Simulation summary

Crystal & Space group & System & Method & Remark & Result \\
\hline
Li3PS4 & I-42m & (100) surface, 8.3 Å film & PW91 & doubtful: it includes the strain energy of another functional's geometry & surface energy 0.54 J/m2 \\
hexagonal Ag$_{2}$Cr$_{3}$S$_{6}$Te & P-62m, #189 & - & DFT-PBEsol & - & volume 16.6 Å³/atom \\